YAgNiGe2 (I-4m2); r2SCAN+rVV10; density of states N(E) averaged over approximately EF ± 0.2 eV: 0.393 states/eV per atom